Q: What does RPBE ΔSCF on r²SCAN+rVV10 geometries give for a surface Cu atom (bonded to 9 Cu, and to Ge of the adsorbate; level with the adsorbate-free surface's top heavy atom) beside intact adsorbed GeCl2 on pristine Cu(111) (surface concentration Γ = 1.14 nm⁻²) (remark: its lab check passed, but had no case like this; at best metastable, as a reacted form is lower)?
A: The Cu 2p3/2 core-level binding energy (CLBE, Fermi-level reference, aligned to one measured peak) is 933.04 eV and the XPS chemical shift of Cu 2p3/2 from the substrate component is 0.23 eV.

Q: What does r²SCAN ΔSCF on r²SCAN+rVV10 geometries give for a surface Cu atom (bonded to O, and to C of the adsorbate; 0.5 Å below the adsorbate-free surface's top heavy atom) beside intact adsorbed hexafluoroacetylacetone (enol) on bare Cu₂O (111) substrate (surface concentration Γ = 0.81 nm⁻²) (remark: its lab check passed, but had no case like this; another termination may be more stable; the surface is metastable, as it has a lower form; includes a rearrangement of the slab; its calibration, in a metal, may not carry over; at best metastable, as a reacted form is lower; less sure for a transition metal in a compound)?
A: The Cu 2p3/2 core ionization energy (relative to the vacuum level of the surface with no adsorbate, calibrated using one experimental peak) is 937.85 eV.